Calculated properties

| Formula | Case | Functional | Interatomic distance R(Ni-C) for the bond cleaved during the reaction [Å] | Ni–C Mayer BO (bond cleaved in the reaction) | Interatomic distance R(H-O) for the bond cleaved during the reaction [Å] | H–O Mayer BO (bond cleaved in the reaction) | r_Ni–O (bond formed during the reaction) [Å] | MBO of the Ni–O bond that forms in the reaction |
|---|---|---|---|---|---|---|---|---|
| product complex (PC) for Ni(CH2CHCH2)2 + CH3CH2OH → Ni(CH2CHCH2)(CH3CH2O) + CH3CHCH2 (protolysis, gas phase) | singlet state | ωB97X-D3(BJ) | 2.12 | 0.92 | 2.52 | 0.00 | 1.82 | 0.72 |